| Compound | Symmetry | Method | Remark | Result | experiment |
|---|---|---|---|---|---|
| CuO | No. 14 | r2SCAN+U | - | site magnetic moment (max.) 0.64 μ_B; J_s 0.00 T; energy change from FM to the most stable non-FM ordering -50 meV per magnetic atom | CuO (monoclinic, C2/c): ordered moment 0.6 μB (for Cu) |
| Co₃SnSi | No. 38 | r2SCAN | the magnetic order is undecided | site magnetic moment (max.) 2.04 μ_B; J_s 0.68 T; magnitude of the spin polarization at the Fermi level 18 %; energy change from FM to the most stable non-FM ordering 1 meV per magnetic atom | - |
| Nb₁₂CrGa₅C₆ | No. 8 | r2SCAN | - | site magnetic moment (max.) 1.99 μ_B; J_s 0.00 T; magnitude of the spin polarization at the Fermi level 0.00 %; energy change from FM to the most stable non-FM ordering -17 meV per magnetic atom | - |
| CoPd2TlH | Pmmm | r2SCAN | - | site magnetic moment (max.) 1.70 μ_B; J_s 0.00 T; magnitude of the spin polarization at the Fermi level 0.00 %; energy change from FM to the most stable non-FM ordering -79 meV per magnetic atom | - |
| FeF₃ | No. 140 | r2SCAN+U | - | site magnetic moment (max.) 4.08 μ_B; J_s 0.00 T; energy change from FM to the most stable non-FM ordering -161.9 meV per magnetic atom | FeF3 (R-3c): saturation magnetisation 0.004 T (300 K, weak net moment of antiferromagnet); FeF3 (pyrochlore, Fd-3m): ordered moment 3.32 μB (for Fe, neutron diffraction) |
| Ga₂IrO₅ | No. 10 | r2SCAN | the magnetic order is undecided | site magnetic moment (max.) 0.49 μ_B; J_s 0.03 T; magnitude of the spin polarization at the Fermi level 12 %; energy change from FM to the most stable non-FM ordering -3 meV per magnetic atom | - |
| β-BiFeO₃ | No. 62 | r2SCAN+U | - | site magnetic moment (max.) 3.95 μ_B; J_s 0.00 T; energy change from FM to the most stable non-FM ordering -197 meV per magnetic atom | BiFeO3 (R3c): ordered moment 3.75 μB (for Fe), saturation magnetisation 0.03213 T (298 K, weak ferromagnetism of thin film, fields up to 10 kOe, VSM) |
| Ca₃RhBi₃ | No. 164 | r2SCAN | - | site magnetic moment (max.) 0.51 μ_B; magnitude of the spin polarization at the Fermi level 39 % | - |
| Sr₃WCr₂MnCu₂ | No. 164 | r2SCAN | - | site magnetic moment (max.) 3.88 μ_B; magnitude of the spin polarization at the Fermi level 6 % | - |
| MnCo2Ir | P4/nmm | r2SCAN | - | site magnetic moment (max.) 3.54 μ_B; J_s 1.40 T; magnitude of the spin polarization at the Fermi level 29 %; energy change from FM to the most stable non-FM ordering -50 meV per magnetic atom | - |
| BeNiCr2O5 | Pbam | r2SCAN | - | site magnetic moment (max.) 2.42 μ_B; J_s 0.00 T; energy change from FM to the most stable non-FM ordering -16 meV per magnetic atom | - |
| CeVO4 | C2/m | r2SCAN | the magnetic order is undecided | site magnetic moment (max.) 0.56 μ_B; J_s 0.14 T; energy change from FM to the most stable non-FM ordering 2 meV per magnetic atom | - |
| Ruddlesden-Popper Sr₂MnO₄ | - | r2SCAN+U | - | site magnetic moment (max.) 2.55 μ_B; J_s 0.00 T; energy change from FM to the most stable non-FM ordering -57 meV per magnetic atom | ordered moment 2.42 μB (K2NiF4 type, for Mn, along c, neutron diffraction) |
| MnGeBO₅ | No. 58 | r2SCAN+U | - | site magnetic moment (max.) 3.22 μ_B; J_s 0.00 T; energy change from FM to the most stable non-FM ordering -68 meV per magnetic atom | - |
| Cr3C2 | Pnma | r2SCAN | - | site magnetic moment (max.) 1.64 μ_B; J_s 0.00 T; magnitude of the spin polarization at the Fermi level 0.00 % | - |
| Sc3ZrN | P-3m1 | r2SCAN | the magnetic order is undecided | site magnetic moment (max.) 0.54 μ_B; J_s 0.16 T; magnitude of the spin polarization at the Fermi level 5 % | - |